Computed values

According to r2SCAN, Ge-site Cu at a perfect (undissociated) screw dislocation in germanium in Fd-3m (Burgers vector 1/2⟨110⟩, line along ⟨110⟩, core structure: glide set, reconstructed with a double period, one defect per 16.1 Å of line) has a dNN(Cu) at the dislocation core, q = -1 of 2.35 Å, a Loewdin partial charge of the copper atom at the dislocation core, for overall defect charge -1 of 0.76 e, a distance from the dislocation core center to the most stable site, q = -1 of 3.0 Å and an excess Voronoi volume of its most stable site in the clean dislocation core, for charge state -1 of 5.4 %.
At the HSE06 level, the point defect Hf(Al) in AlInP2 in P-4m2 (remark: this method missed its lab check on levels) shows a zero-phonon line (ZPL) for hole capture at q = 0 of 1.74 eV, an E_rel (h⁺ capture at q = 0) of 0.13 eV, a photoluminescence peak energy for radiative recombination of a valence-band hole with the defect in charge state 0 of 1.61 eV and a PL FWHM (300 K, hole capture, initial charge 0) of 0.19 eV.
According to HSE06, the Hf(Si)–Hf(Si) pair in alpha-quartz silica in P3221 (charge +1, spin 1/2, about C1 symmetry, nucleus: Hf with 4 O at 1.90 to 2.08 Å, part of the defect, 2.08 Å from the atom with the most spin) (remark: the isotropic part lacks core polarization) has a ¹⁷⁷Hf Fermi contact hyperfine interaction of -25.5 MHz and a ¹⁷⁷Hf anisotropic hyperfine parameter b (A∥ = a + 2b) of 4.20 MHz.
According to r2SCAN, Co on Mo sites at the (211) twin boundary in C11b MoSi2 (one solute atom per 0.85 nm²) (remark: not checked against measurements) has an impurity segregation energy at the most favourable site with respect to a substitutional lattice site in bulk MoSi2 (negative = exothermic) of -0.78 eV.
At the optB88-vdW//rev-vdW-DF2 level, SiH4* → SiH3* + H* on Co-precovered, Si-terminated CoSi2(111) (5.4 Co/nm²) (1.12 nm² cell) (remark: not checked against measurements; an adsorbed state may be short-lived; it may split as it lands) shows a ΔrE for separately adsorbed species of -0.66 eV.
At the HSE06 level, the C interstitial near the Al2O3/4H-SiC(0001) interface (2.8 Å into the amorphous Al2O3 from interface 1, the Si face, (0001), of 4H-SiC against Al2O3, bonded to 1 Al + 2 O at charge +2, bonded to 2 Al + 1 H + 1 O at charge -2, Fermi level at the VBM of 4H-SiC, against graphite) (remark: one site in one model; not checked against measurements) shows a defect formation energy E_f for q = +1 of 3.02 eV.
At the rev-vdW-DF2 level, Al(hfac)Cl adsorbed on Al/Cu-terminated η2-CuAl(001) (axes b < c < a) (hfac: hexafluoroacetylacetonate) shows a longest O-C bond length in the adsorbate of 1.46 Å, a max. C-C bond length (adsorbate) of 1.52 Å and a longest C-F bond length in the adsorbate of 1.39 Å.
At the HSE06 level, the Li(Zn)–Li(Zn) pair in IGZO in P2/m (Ga and Zn ordered in rows, charge -1, spin 1/2, about Cs symmetry, nucleus: Zn with 4 O at 1.96 to 2.03 Å, 4.11 Å from the atom with the most spin, mean of 2 alike) (remark: the isotropic part lacks core polarization) shows a ⁶⁷Zn HFC tensor eigenvalue of least magnitude of -0.74 MHz, an intermediate-magnitude principal value of the ⁶⁷Zn hyperfine tensor of -1.20 MHz and a principal component of A(⁶⁷Zn) with the largest absolute value of -1.44 MHz.
At the HISS + one-dimensional multiphonon theory with HSE06 coupling level, the point defect Hg(Ti) in tetragonal STO in I4/mcm (net spin 0 μB at charge 0 and 1 μB at charge -1, in a metastable form at charge 0) (remark: one charge is never the lowest (negative U); depends on the cell's size; may include a distortion of the host itself; such values missed their lab check badly, and real capture can be far faster) shows a direct non-radiative multiphonon capture cross-section for electrons at 300 K, defect initially in charge state 0 of 6.1e-18 cm².
At the HSE06-D3(BJ)//r2SCAN+rVV10 level, the reaction Y* + 3 F* → YF3(g) at the added Y atom (originally bonded to 6 F) on YF3(010) with a single extra YF3 formula unit (1.66 nm² cell) (remark: not checked against measurements) shows an E_des of the etch product of 3.33 eV.
According to RPBE on r2SCAN geometries, bismuth interstitial in amorphous Hf41Si11N48 (relaxed from the largest voids, mean over sites) (remark: not checked against measurements; a learned potential made the glass) has a formation energy in the Bi-rich limit (bulk Bi reference) of 2.18 eV.
At the rev-vdW-DF2 with HSE06 band edges level, In on Pb's site in galena (PbS) in Fm-3m (with the pure elements as reservoirs) (remark: not checked against measurements) shows a midgap formation energy of 0.30 eV and a favoured charge state with the Fermi energy at the middle of the band gap of 1 e.
At the LC-ωPBE-D3(BJ)/SMD//B3LYP-D4 level, the aqueous cleavage of the Si-O bond of Si(OH)3-OAs(OH)2 (a cluster model of arsenic-doped oxide) by water (helped by NH3) (3 further explicit waters, etchant at 1 mol/L, associative path) (remark: this method missed its lab check) shows a ΔG of the reactant complex vs. separated reactants (25 °C) of 8.4 kJ mol⁻¹, a ΔG_TS1 referenced to the separate reactants (Si–O bond making and H transfer, T = 25 °C) of 57.5 kJ mol⁻¹, a Gibbs energy of the addition intermediate at 25 °C measured from the isolated reactants of 38.8 kJ mol⁻¹, a Gibbs free energy of TS2 (Si–O bond cleavage) relative to the separated reactants at 25 °C of 55.5 kJ mol⁻¹ and a ΔG of the product complex vs. separated reactants (25 °C) of 16.3 kJ mol⁻¹.
According to PBEsol ΔSCF on r2SCAN+rVV10 geometries, a C atom (in CH3; bonded to 3 H, and to Si of the surface) of reacted Pt(MeCp)Me3 (split into C8H13Pt (on Ge and Si) and CH3 (on Si)) on bare Si0.5Ge0.5(100), with buckled dimers (p(2×2)) (coverage 0.82 per nm²) (remark: not checked against measurements; one random arrangement of the alloy; other products may be lower) has a core-level C 1s binding-energy shift (relative to C bonded to 3 H and Pt in gaseous Pt(MeCp)Me3) of -0.62 eV.
According to PBEsol on HSE06 geometries, an O vacancy (charge +2; 1.0 Å into the amorphous Al2O3 from the interface; nearest its centre are O at 2.1 Å, Al at 2.2 Å and Al at 2.2 Å) in a stack of amorphous Al2O3 on β-Ga2O3(-201) (remark: atoms' shifts narrowly missed their lab check; one small model of the interface; the glass has partly ordered) has a defect-induced O 1s core-level binding-energy shift without final-state effects, for an individual atom 2.1 Å from the defect centre of 0.67 eV, an initial-state Al 2p BE shift due to the defect for the atom with the lower of 2 distinct values 2.2 Å from its center of 0.71 eV, an initial-state ΔBE(Al 2p) due to the defect (single atom, higher ΔBE of 2 site types 2.2 Å from defect center) of 0.94 eV, a defect-induced O 1s core-level binding-energy shift without final-state effects, for an individual atom 2.4 Å from the defect centre of 1.22 eV, a defect-induced O 1s core-level binding-energy shift without final-state effects, for an individual atom 2.5 Å from the defect centre of 1.13 eV and a defect-induced O 1s core-level binding-energy shift without final-state effects, for an individual atom 2.6 Å from the defect centre of 0.78 eV.
According to RPBE//r2SCAN+rVV10, the etch step CH3F(g) → CH3 (on 2 Ni) + F (on 1 Si) (CH3F breaking its C-F bond) on bare NiSi(010), in the setting Pnma, whose b is the shortest axis (1.13 nm² cell) (remark: not checked against measurements; the surface is metastable, as it has a lower form) has a reaction energy of the same dissociation from separated reactants to the lowest-energy product found (bonding may differ from the equation) of -2.63 eV.